Calculated properties

| Formula | Case | Method | Remark | Energy of the initial state relative to the neutral passivated site alone and H2 in the gas [eV] | Energy of the transition state relative to the neutral passivated site alone and H2 in the gas [eV] | Energy of the final state relative to the neutral passivated site alone and H2 in the gas [eV] |
|---|---|---|---|---|---|---|
| an O dangling bond (backed by two Hf) near the interface of amorphous HfO2 on monolayer WS2 | 1.2 Å into the amorphous HfO2 from interface 1, total charge 0, reaction: O-H + H′2 → O-H′ + HH′ | HSE06+D3(BJ) | one path at one site in one model; not checked against measurements | 0.05 | 1.34 | 0.05 |
| •C≡Si3 defect near the Al2O3/4H-SiC(0001) interface | 0.9 Å into the 4H-SiC from interface 2, the C face, (000-1), of 4H-SiC against Al2O3, total charge 0, reaction: C-H + H′2 → C-H′ + HH′ | RPBE | one path at one site in one model; the same calculation in HSE06 missed its lab check | 1.17 | 2.48 | 1.17 |
| Si DB with Si_2O backbonding near the HfSiO4/Si(001) interface | 0.6 Å into the Si from interface 2, the lower (001) face of Si against HfSiO4, total charge 0, reaction: Si-H + H′2 → Si-H′ + HH′ | r2SCAN+rVV10 | one path at one site in one model; the same calculation in HSE06 missed its lab check | 0.05 | 2.08 | 0.04 |